With HSE06+D3(BJ), we obtain for triclinic TiHf2Se4S2 [P-1, no. 2] a mixing enthalpy with respect to R-3 Hf2TiSe6 and R-3 Hf2TiS6 of 3.088 meV per atom.
With optB86b-vdW, we obtain for triclinic TiHf2Se3S3 [P1, no. 1] (remark: doubtful: it includes the strain energy of another functional's geometry) a mixing enthalpy with respect to R-3 Hf2TiSe6 and R-3 Hf2TiS6 of 1.366 meV per atom.